Formula; Space group; Case; Theory; Result
FeCo (100) surface; Cmmm, orthorhombic; thickness t = 5.6 Å; DFT (PBEsol); "average DOS within approximately ±0.2 eV of the Fermi level 1.153 states/eV per atom; spin polarisation in the vicinity of the Fermi level -60.45 %; largest atomic spin magnetic moment 2.896 μB"
Zn2Sc (001) surface; I4_1/amd, tetragonal; thickness t = 11.8 Å; DFT-LDA; average DOS within approximately ±0.2 eV of the Fermi level 0.784 states/eV per atom